Computed values

Calculations on tetragonal Y2Ti2O5Se2 in I4/mmm with r2SCAN yield a conduction-band density-of-states effective mass of 2.1 m0, a conduction-band effective DOS at 300 K of 7.4e+19 cm⁻³, an energy difference between the first and second conduction bands of 0.02 eV, a m_h* of 0.75 m0, a m*_DOS,h of 2.4 m0 and an effective density of states in the valence band at 300 K of 9.6e+19 cm⁻³.
Calculations on orthorhombic V7Al in Cmmm with r2SCAN yield an average Bader volume of V of 13.3 Å^3 and an average Bader volume of Al of 14.9 Å^3.
With HSE06, we obtain for layered double perovskite Cs4Bi2MnCl12 a calculated band gap of 3.9 eV.
Calculations on hexagonal Mg2RuGa3 in P63/mmc with r2SCAN yield a maximum ρλ over the transport axes of 19.2 ×10⁻¹⁶ Ω m² and a spin polarisation of the current of 28 %.
With r2SCAN, we obtain for tetragonal Sc2PdZn in P4/mmm an elastic modulus c11 of 163 GPa, an elastic modulus c12 of 56.7 GPa, an elastic modulus c13 of 80.4 GPa, an elastic modulus c33 of 145 GPa, an elastic modulus c44 of 59.7 GPa and an elastic modulus c66 of 30.4 GPa.
With r2SCAN, we obtain for hexagonal SrPd2Ga3 in P6/mmm an unscreened Drude plasma energy of 5.75 eV, a smallest principal value of unscreened ħω_p of 5.58 eV, a lowest plasmon frequency of 13.01 eV, a plasmonic figure of merit −ε′/ε″ at 633 nm of 0.98, an α_s (opaque sample) of 32 % and a daylight transmittance of a 10 nm film of 44 %.
Calculations on monoclinic C22H18O8Zn in C2 with r2SCAN+rVV10 yield a number of electrons in occupied 3d states per Zn atom of 10, a centroid of the occupied Zn 3d PDOS (E_VBM = 0) of -5.31 eV, a number of electrons in occupied 1s states per H atom of 0.6, a centroid of the occupied H 1s PDOS (E_VBM = 0) of -6.65 eV, a number of electrons in occupied 2p states per C atom of 2.7 and a centroid of the occupied C 2p PDOS (E_VBM = 0) of -5.20 eV.
Calculations on monoclinic Cd(XeF2)(BF4)2 in P21/c with r2SCAN + spin-orbit coupling yield a valence-band spin splitting Δ_v of 0.00 meV, an α (VB spin splitting) of 0.00 eV Å, an energy separation of the spin-split conduction bands of 0.00 meV and a conduction-band spin-splitting constant α of 0.00 eV Å.
Calculations on hexagonal HfMnB4 in P6/mmm with r2SCAN yield a d(log moment)/d(log volume) of 1.22 and an incompressibility K of 221 GPa.
Calculations on orthorhombic SrYMn2O6 in Pmn21 with r2SCAN+U yield a partial DOS of Sr 4d states at E_F per eV and Sr atom of 0.004, a partial DOS of Y 4d states at E_F per eV and Y atom of 0.016, a partial DOS of Mn 3d states at E_F per eV and Mn atom of 0.36 and a partial DOS of O 2p states at E_F per eV and O atom of 0.086.
With r2SCAN, we obtain for tetragonal Ba4Au3Bi in I4/mmm a wavelength of the reflectance dip of 420 nm and a reflectivity at the dip of 27 %.
With r2SCAN+U shifted to the HSE06 gap, we obtain for tetragonal vanadium(IV) carbonate in I-42d a static index of refraction (electronic only) of 1.95, an optical dielectric constant of 3.79, a refractive index at 589 nm of 2.06, a long-wavelength birefringence of 0.166, a birefringence at a wavelength of 589 nm of 0.200 and an energy at which direct absorption first reaches 1 per micrometre of 2.55 eV.